Computed values

bare W(110) versus amorphous SiO2 with 4.1 OH per nm², initial uptake of tetrakis(dimethylamido)zirconium after the inhibitor aniline (100 Pa; a full layer wherever it stays), precursor at 10 Pa by transition-state theory on rev-vdW-DF2//r2SCAN+rVV10 (no better than guessing on published processes) (remark: this method missed its lab check on sticking probabilities; first steps on ideal surfaces, not a film's selectivity; one patch of a glass that a learned potential made; the slab has a lower form; this approach missed its lab check on selectivity; uptake on SiO2 may be too high; uptake on W(110) is rough) → log10 uptake rate on W(110) minus log10 uptake rate on SiO2 at 150 °C -6.3, log10 uptake rate on W(110) minus log10 uptake rate on SiO2 at 250 °C -7.2, log10 uptake rate on W(110) minus log10 uptake rate on SiO2 at 350 °C -7.8